Simulation summary

r2SCAN run on Be-substituted AlSb (F-43m, 1.56% Be occupancy on the Al site, 2.7×10²⁰ cm⁻³), periodic array of neutral dopants, at the undoped r2SCAN+rVV10 lattice, site symmetry -43m (remark: not checked against measurements) finished: avg. NN bond length at the Be atom = 2.490 Å, Be displacement from the substitutional site = 0.00 Å, mean nearest-neighbour distance at the substitution site in the pristine host = 2.667 Å